Simulation summary

HISS run on Si dangling bond (backed by two Ge and one O) with added S near the interface of HfO2/SiO2 on Si0.75Ge0.25(001) strained to Si, 0.4 Å deep in Si0.75Ge0.25 from interface 4, the bottom (001) face of Si0.75Ge0.25 in contact with SiO2 (remark: one site in one model; the site was built around H, so may be tight; a lower structure may be missing; not checked against measurements) finished: passivation reaction energy (negative if exothermic) exchanging atoms with orthorhombic S8 (Fermi level at mid-gap of Si0.75Ge0.25) = -1.58 eV, passivation reaction energy (negative if exothermic) from H2S, releasing H2 (Fermi level at mid-gap of Si0.75Ge0.25) = -1.08 eV
ωB97M-V//ωB97X-D3(BJ) run on gaseous TaCl5(PH3), name: pentachloro(phosphine)tantalum (remark: not checked against measurements; DFT may falsely share the charge between the ion's pieces) finished: adiabatic ionization energy (the cation is in loosely held pieces) = 9.41 eV
rev-vdW-DF2 run on reaction Ni(CO)4* → Ni(CO)3* + CO* on Ni/Si-terminated NiSi(111) precovered with 2.6 H per nm², 1.16 nm² of surface per periodic cell (remark: this method missed its lab check on clean surfaces' barriers; only an estimate, as no saddle converged; the clean surface's value is doubtful) finished: energy of the transition state less that on the clean surface, both relative to the gas = 0.11 eV
HSE06 (relaxed in HSE06) run on substitutional nitrogen impurity (N_O) in an amorphous oxide of Ga and Zn in the atomic ratio 1:1, in place of an O atom that had two Ga neighbors at 1.80 and 1.83 Å and one Zn neighbor at 1.95 Å (remark: a learned potential made the glass; not checked against measurements, and a related check on crystals missed; the RPA puts such levels lower in energy; one site in one model) finished: transition level below conduction band (+1/-1) = 1.10 eV
HSE06 run on LaCuAl3 in #107, structure optimized with r2SCAN finished: product ρλ of resistivity and mean free path (constant mean free path, along a) = 18.7 ×10⁻¹⁶ Ω m², product ρλ of resistivity and mean free path (constant mean free path, along c) = 24.2 ×10⁻¹⁶ Ω m², product ρλ of resistivity and mean free path (constant mean free path, from the conductivity's mean over directions) = 20.2 ×10⁻¹⁶ Ω m²
r²SCAN+rVV10 run on free-standing HfO2 slab (parent phase: polar orthorhombic Pca21, orientation: (101), cation layers: 8), polar axis ∥ c, biaxial strain ε = +3%, uncapped (remark: not checked against measurements; it may have no barrier to the lower form; only metastable) finished: mean cation Bader charge in cation layer 1 (counted from the polarization's positive face) = 2.55 e, mean cation Bader charge in cation layer 2 (counted from the polarization's positive face) = 2.64 e, mean cation Bader charge in cation layer 3 (counted from the polarization's positive face) = 2.65 e, mean cation Bader charge in cation layer 4 (counted from the polarization's positive face) = 2.66 e, mean cation Bader charge in cation layer 5 (counted from the polarization's positive face) = 2.66 e, mean cation Bader charge in cation layer 6 (counted from the polarization's positive face) = 2.68 e
a collision-limit estimate on PBE0-D3(BJ) run on gas-phase reaction Re(CO)5 → Re(CO)4 + CO (remark: not checked against measurements) finished: log10 of an upper bound on the high-pressure rate constant in s⁻¹ (200 °C) = -5.8, log10 of an upper bound on the high-pressure rate constant in s⁻¹ (300 °C) = -1.6, log10 of an upper bound on the high-pressure rate constant in s⁻¹ (400 °C) = 1.4
r²SCAN + T-matrix and Boltzmann transport run on wurtzite BeO in P63mc, In on Be's site, charge +1, no free-carrier scattering, averaged over directions (remark: this method missed its lab check on dopants that give free carriers; the defect's scattering is probably a little low) finished: threshold defect concentration (lowering the lattice thermal conductivity at 300 K by 10%) = 4.7e+18 cm⁻³, threshold defect concentration (lowering the lattice thermal conductivity at 300 K by 50%) = 6.5e+19 cm⁻³
transition-state theory on HSE06-D3(BJ)//r²SCAN+rVV10 run on amorphous Al2O3 with 7.2 OH/nm², Mo(CO)6 adsorbed on a full inhibitor layer of HCOOH (bound by HCOOH + OH* → CHO2* + H2O; 4.5 per nm²), cell footprint 1.11 nm², gas pressure set to 10 Pa (remark: not checked against measurements; one patch of a glass that a learned potential made; the slab has a lower form; with estimated vibrations) finished: log10 of the equilibrium fractional coverage by the intact molecule, ignoring reactions (250 °C) = -7.1
r²SCAN with semicore states run on amorphous InGaZnO4 of low density (4.75 g/cm³), O atom (bonded to 2 In and 1 Ga at 1.84 to 2.12 Å), defect-free, quenched sample 5 (remark: such values missed their lab check; a learned potential made the glass) finished: quadrupole coupling C_Q of ¹⁷O = 5.12 MHz
r²SCAN+rVV10 run on amorphous ZrO2, one Ar atom, at one cell's lowest site, centred 2.24 Å from the nearest atom of the undisturbed glass, closest contact Ar to O 2.59 Å (remark: not checked against measurements; a learned potential made the glass) finished: solution energy (from the free gas, negative if bound) = 1.16 eV, zero-point correction to the solution energy = 0.04 eV
G₀W₀@r²SCAN + r²SCAN relaxation energies run on HfZrO4 in #2, S_O, ordered alloy, Wyckoff position 2i with 1 Hf, 2 Zr and 1 O neighbors at an average distance of 2.20 Å (remark: an unsure finite-size correction; the host's gap may be too narrow; not converged with the cell's size; not checked against measurements) finished: transition level above valence band (+6/+4) = 1.09 eV, transition level above valence band (+4/+2) = 1.47 eV
scalar-relativistic r²SCAN run on neutral Ca atom interacting with a neutral Pt atom in vacuum, lowest-lying electronic state obtained finished: highest occupied orbital energy (0.3 Å apart) = -4.80 eV, highest occupied orbital energy (0.35 Å apart) = -4.55 eV, highest occupied orbital energy (0.4 Å apart) = -4.26 eV, highest occupied orbital energy (0.45 Å apart) = -2.51 eV, highest occupied orbital energy (0.5 Å apart) = -2.19 eV, highest occupied orbital energy (0.6 Å apart) = -2.81 eV
rev-vdW-DF2 run on gaseous GaC9H14NO, the monomer of Ga2(C7H8NO)2(Me)4 (C7H8NO has SMILES CC([O-])c1ccccn1), from the crystal with space group P2/c, 2 formula units per primitive cell finished: dipole moment = 5.75 D
rev-vdW-DF2//r²SCAN+rVV10 run on clean C54-TiSi2(001), HfCl4 adsorbed on a full inhibitor layer of butanal (bound by butanal → C4H7O* + H*; 3.8 per nm²), less one molecule per cell,, cell footprint 1.57 nm² (remark: not checked against measurements; the inhibitors move aside, over an unknown barrier; the slab has a lower form) finished: molecular adsorption energy (negative if bound) = -1.57 eV
r2SCAN run on amorphous In2O3, 108 O atoms, defect-free, quenched sample 2 (remark: not checked against measurements; a learned potential made the glass) finished: mean initial-state O 1s binding-energy shift (of the 45 bonded to 3 In, relative to the mean of all) = -0.23 eV, mean initial-state O 1s binding-energy shift (of the 62 bonded to 4 In, relative to the mean of all) = 0.16 eV
ωB97M-V//ωB97X-D3(BJ) run on gaseous Ni(C2H4)(CO), name: carbonyl(ethylene)nickel (remark: not checked against measurements; unsure, as CCSD(T) disagrees; the double hybrid and the other functionals disagree) finished: vertical ionization energy = 7.23 eV, adiabatic ionization energy = 6.74 eV
PBEsol run on B2 PdCu in Pm-3m (remark: not checked against measurements) finished: electron-phonon coupling constant λ = 0.116, transport electron-phonon coupling constant λ_tr = 0.168, logarithmic average phonon energy ω_log = 13.3 meV
r²SCAN+rVV10 run on BPSG dielectric containing three boron and two phosphorus atoms per 14 silicon atoms (represented by Si28B6P4O75), reaction P=O + H2O → P(OH)-OH of one molecule with one P=O bond, at one 1.46 Å bond picked for a low product, with the attacked P bonded to 4 O, and the double bond's O to 1 P (remark: this method missed its lab check on reaction energies; the glass is a bond-switching model; other bonds change too) finished: reaction energy (from the free gas and the empty glass, negative if favourable) = -0.84 eV
r²SCAN+rVV10 run on SiHMe3 adsorbed on bare TiN(111), ending in Ti, coverage 1.08 per nm², reacted: split into SiC3H7 (on Ti) and 3 × H (on Ti), 1 Si-H and 2 C-H bonds opened (remark: this method missed its lab check; the slab's magnetism is unchecked; the slab's magnetism is probably much exaggerated; other products may be lower) finished: reactive adsorption energy from the gas (negative if exothermic) = -5.02 eV
DD-PBE0 on HSE06 geometries run on beta-Si3N4 in P63/m, B on Si's site, charge 0, spin 1/2, about Cs symmetry, nucleus: Si with 4 N at 1.73 to 1.74 Å, 3.41 Å from the atom with the most spin, mean of 4 alike (remark: the isotropic part lacks core polarization) finished: isotropic ²⁹Si hyperfine coupling a = 3.73 MHz, axial ²⁹Si hyperfine coupling b (A∥ = a + 2b) = -0.48 MHz
HSE06 on r²SCAN geometries run on amorphous InGaZnO_x (In/Ga/Zn molar ratio 1/2/1), Ga atom (neighbours O at 1.82, 1.84, 1.85 and 1.90 Å; nearest metal Zn at 3.17 Å; 4.66 Å from the defect) at an O vacancy (charge +1; the missing O was bonded to 2 Ga and 1 Zn; nearest metals Zn at 1.8 Å, Ga at 1.8 Å, Ga at 2.9 Å, Ga at 3.2 Å and Ga at 3.2 Å) (remark: not checked against measurements; a learned potential made the glass; this method's Ga and In couplings were 30 to 70% too small in two measured radicals; the isotropic part lacks core polarization; this form is never the stable one in HSE06) finished: isotropic ⁶⁹Ga hyperfine coupling = 29.8 MHz, principal ⁶⁹Ga hyperfine value (smallest in size) = 27.6 MHz, principal ⁶⁹Ga hyperfine value (middle in size) = 27.9 MHz, principal ⁶⁹Ga hyperfine value (largest in size) = 33.9 MHz
harmonic transition-state theory on RPBE//rev-vdW-DF2 run on reaction NbCp(CO)3* → NbCp(CO)2* + CO* on Si-terminated NbSi2(10-12) (remark: the surface itself rearranges; the barrier may be too low, as DFT didn't follow the whole path; the barrier may be far too high, as the path may not begin at the reactant's lowest pose; an earlier saddle may be higher) finished: log10 of the forward rate constant in s⁻¹ (200 °C) = 10.3, log10 of the forward rate constant in s⁻¹ (300 °C) = 10.8, log10 of the forward rate constant in s⁻¹ (400 °C) = 11.2
r2SCAN run on Al3Sc(111)/WC-type TaN(0001) CSL heterointerface (N-terminated TaN) with interstitial C, A = 0.87 nm² per solute, coincidence lattice of 1:4 surface meshes, azimuthal rotation 0°, TaN strained by -1.6% and -1.6% (remark: not checked against measurements; an idealized interface, with no sites tried inside the TaN; the conductor would break within itself first; the fracture surfaces are metastable) finished: free-surface segregation energy from an interstitial site in bulk Al3Sc (negative if bound) (solute on the Al3Sc fracture surface) = -0.68 eV